Computed values

HISS gives an O vacancy near the interface of SiO<sub>2</sub> on both polar faces of 4H-SiC (5.2 Å into the amorphous SiO2 from interface 1, the Si face, (0001), of 4H-SiC against SiO2, total charge 0, reaction: Si-Si + H2 → Si-H + H-Si) (remark: one path at one site in one model; not checked against measurements) an E<sub>a</sub>,fwd of 2.08 eV, an E<sub>TS</sub> − E<sub>FS</sub> of 3.70 eV and an energy difference between final and initial states, E<sub>f</sub> − E<sub>i</sub> of -1.62 eV. DFT-HSE06 gives an O₂Si-back-bonded Si dangling bond near the SiO<sub>2</sub>/Si(001) interface of model 2 (0.9 Å into the amorphous SiO2 from interface 1, total charge 0, reaction: Si-H + H2O → Si-OH + H2) (remark: one path at one site in one model; not checked against measurements) an E<sub>a</sub>,fwd of 1.57 eV. HISS gives regular O site near the interface between amorphous InGaZnO<sub>4</sub> and amorphous SiO<sub>2</sub> on top of it (6.4 Å into the amorphous InGaZnO4 from interface 1, total charge +1, reaction: O-H → H on another O, sought towards the channel's middle) (remark: one path at one site in one model; the start is hardly a minimum; not checked against measurements) an E<sub>a</sub>,fwd of 0.03 eV and an energy difference between final and initial states, E<sub>f</sub> − E<sub>i</sub> of -0.35 eV. DFT-HSE06 predicts that a threefold-coordinated Si with a dangling bond and three Si neighbours near the interface of SiO<sub>2</sub> with Si<sub>0.75</sub>Ge<sub>0.25</sub>(001) pseudomorphically strained to Si (0.8 Å into the Si0.75Ge0.25 from interface 2, total charge 0, reaction: Si-H + H2O → Si-OH + H2) (remark: one path at one site in one model; not checked against measurements) has an E<sub>a</sub>,fwd of 1.26 eV, an E<sub>TS</sub> − E<sub>FS</sub> of 1.41 eV and an energy difference between final and initial states, E<sub>f</sub> − E<sub>i</sub> of -0.15 eV.